Simulation summary

alpha-alumina (space group R-3c, no. 167), Ga_Al–Ga_Al pair, charge +1, spin 1/2, about C1 symmetry, nucleus: O with 2 Al at 1.86 to 1.91 Å and 1 Ga at 2.15 Å, with the most spin; HSE06; principal ¹⁷O hyperfine value (smallest in size) 53.3 MHz; principal ¹⁷O hyperfine value (middle in size) 54.4 MHz; principal ¹⁷O hyperfine value (largest in size) -253 MHz; core-polarization part of the isotropic ¹⁷O hyperfine coupling 86.4 MHz